Computed values

With r²SCAN+rVV10, we obtain for a cubic Ca(111)/CrVO4-type InVO4(112) stack, fit 3 (remark: this method failed a lab check: work of separation) a work of separation (WoS) of 3.27 J/m².